DFT results

Compound, Method, ion-clamped dielectric constant (r²SCAN), measured
2H-AlN, DFT-r2SCAN, 4.20, electronic permittivity = 4.6